First-principles data

compound	symmetry	system	theory	remark	result
Pd9Ag2Sn	#123	In_Sn, 1 out of 4	HSE06	-	density of states within about 0.4 eV of the Fermi energy 0.582 states/eV per atom
CeNiBi	#216	-	PBEsol+SOC	-	density of states within about 0.4 eV of the Fermi energy 2.382 states/eV per atom; maximum local spin moment 0.669 μB; largest orbital moment magnitude on any atom 0.617 μB
TaS2	#166	-	r2SCAN+D3(BJ)-ATM+SOC	-	density of states within about 0.4 eV of the Fermi energy 0.440 states/eV per atom
Fe2Pd5	#2	Mn_Fe, 1 out of 8	TASK	-	density of states within about 0.4 eV of the Fermi energy 0.579 states/eV per atom; spin polarization near the Fermi level -59.10 %; cell spin magnetic moment 34.3 μB; maximum local spin moment 4.274 μB
Y2CuGa	#123	Sn_Ga, 1 out of 8	r2SCAN	-	density of states within about 0.4 eV of the Fermi energy 0.604 states/eV per atom
BaRhAl6	#123	neutral V_Rh, 32-atom supercell	r2SCAN	-	density of states within about 0.4 eV of the Fermi energy 0.342 states/eV per atom
Zr2RuPd	P4/mmm	neutral Ru vacancy, 32-atom cell	HSE06	-	density of states within about 0.4 eV of the Fermi energy 0.677 states/eV per atom
Sc5Pt4Sn	P4/mmm	Zr substituting for Sc (site 3 of 3), 1 in 20	r2SCAN	-	density of states within about 0.4 eV of the Fermi energy 0.631 states/eV per atom
NiAs-type AuSn	-	Ag_Au, with 4.17% silver	r2SCAN	doubtful	density of states within about 0.4 eV of the Fermi energy 0.411 states/eV per atom
Ca2RuCoSn4	#6	-	r2SCAN	-	density of states within about 0.4 eV of the Fermi energy 0.528 states/eV per atom
IrPtNi2Al4	#8	-	SCAN+rVV10	-	density of states within about 0.4 eV of the Fermi energy 0.415 states/eV per atom
ZrTi2V6Mn3	Immm	-	rev-vdW-DF2	-	density of states within about 0.4 eV of the Fermi energy 1.062 states/eV per atom